First-principles data

Q: What does r2SCAN give for LaNiSi2 (space group R-3m)?
A: The shear modulus is 66.6 GPa, the E is 168 GPa, the Poisson ratio is 0.26, the theoretical density is 5.78 g/cm3, the bulk modulus of elasticity is 115 GPa and the A$_{U}$ is 1.5.